Computed values

rhombohedral VAg6F12 (R-3, no. 148)
functional: r2SCAN, with independent particles
film's extinction coefficient k at 248 nm: 0.47
film's refractive index n at 248 nm: 1.67

orthorhombic InPd4Ge (Pmc2_1, no. 26)
functional: r2SCAN, with independent particles
film's extinction coefficient k at 248 nm: 1.82
film's refractive index n at 248 nm: 1.83

hexagonal FeTiAs (P-62m, no. 189)
functional: r2SCAN, with independent particles
film's extinction coefficient k at 248 nm: 1.94
film's refractive index n at 248 nm: 2.46

tetragonal V3K2O8 (P4bm, no. 100)
functional: r2SCAN+U with the gap of HSE06, with independent particles
film's extinction coefficient k at 248 nm: 0.13
film's refractive index n at 248 nm: 2.36

orthorhombic ZnHf2N (Cmcm, no. 63)
functional: r2SCAN, with independent particles
film's extinction coefficient k at 248 nm: 1.64
film's refractive index n at 248 nm: 1.96

YPtSi (Pnma)
functional: r2SCAN, with independent particles
film's extinction coefficient k at 248 nm: 1.99
film's refractive index n at 248 nm: 2.33

rock-salt TiO
functional: r2SCAN, with independent particles
film's extinction coefficient k at 248 nm: 0.14
film's refractive index n at 248 nm: 0.96

Fe2SiO4 spinel
functional: r2SCAN+U with the gap of HSE06, with independent particles
film's extinction coefficient k at 248 nm: 0.14
film's refractive index n at 248 nm: 2.13

orthorhombic Al2CoHf (Cmcm, no. 63)
functional: r2SCAN, with independent particles
film's extinction coefficient k at 248 nm: 2.18
film's refractive index n at 248 nm: 2.27

rhombohedral GaRu4Mn2Ge (R-3m, no. 166)
functional: r2SCAN, with independent particles
film's extinction coefficient k at 248 nm: 2.64
film's refractive index n at 248 nm: 1.52

orthorhombic La4N3H (Cmmm, no. 65)
functional: r2SCAN, with independent particles
film's extinction coefficient k at 248 nm: 1.42
film's refractive index n at 248 nm: 2.38

hexagonal SnIrZr (P-62m, no. 189)
functional: r2SCAN, with independent particles
film's extinction coefficient k at 248 nm: 2.80
film's refractive index n at 248 nm: 2.10